Simulation summary

When perovskite KTaO3 with 2 Nb for Ta in 8 formula units (one quasi-random cell, stress-free, space group Cm, pseudocubic axes a ≤ b ≤ c) is calculated with DFT (PBEsol) (remark: not checked against measurements; functionals disagree on how polar it is; includes local shifts around the defects), the mean polar displacement of Ta along a is 0.027 Å, the mean polar displacement of Ta along b is 0.027 Å and the mean polar displacement of Ta along c is 0.028 Å.